Q: What does HSE12 give for SrPtSb-type PtBaAs?
A: The DOS near E_F (about ±0.4 eV) is 0.465 states/eV per atom and the maximum phonon frequency at Γ (simulation cell) is 207.9 1/cm.

Task: estimate the r2SCAN+SOC result for MoTiCN (space group P6̄, #174) (lattice parameters set to ZrMoCN values).
Answer: DOS near E_F (about ±0.4 eV) 0.450 states/eV per atom

Q: What does LDA give for In₂Sr (space group Imma, #74)?
A: The DOS near E_F (about ±0.4 eV) is 0.413 states/eV per atom.

Q: What does optPBE-vdW give for AgMgCo₂Hf₈ (space group I4/mmm, #139)?
A: The DOS near E_F (about ±0.4 eV) is 0.712 states/eV per atom, the spin polarization P close to the Fermi level is -5.20 %, the maximum local spin moment is 0.631 μB and the mixing energy relative to Hf₄CoAg and Hf₄CoMg in the P4/mmm structure is 2.149 meV per atom.